Calculated properties

crystal  system  method  remark  log10 of the uptake rate on Rh(111) over that on SiO2 (150 °C)  log10 of the uptake rate on Rh(111) over that on SiO2 (250 °C)  log10 of the uptake rate on Rh(111) over that on SiO2 (350 °C)
bare rhodium(111) versus amorphous SiO₂, OH coverage 4.1 nm⁻²  initial uptake of HfCl4 with no inhibitor, P_prec = 10 Pa  transition-state theory on rev-vdW-DF2//r2SCAN+rVV10 (no better than guessing on published processes)  this method missed its lab check on sticking probabilities; first steps on ideal surfaces, not a film's selectivity; one patch of a glass that a learned potential made; the slab has a lower form; this approach missed its lab check on selectivity; uptake on Rh(111) may be too high  0.1  0.4  0.0